Computed values

| formula | symmetry | system | functional | remark | result |
|---|---|---|---|---|---|
| rock-salt YSb | Fm-3m | in the unit cell of YBi | PBE | without LO-TO splitting | highest phonon wavenumber at q = 0 (without LO–TO splitting) 138 cm-1 |
| CsKFe4As4 | Cmmm | uniaxial strain ∥ [100]: -0.75% | PBEsol | - | electronic DOS in a window of about ±0.2 eV centered on the Fermi energy 0.850 states/eV per atom; DOS spin polarization near EF -65.09 %; maximum site-projected spin moment 0.859 μ_B |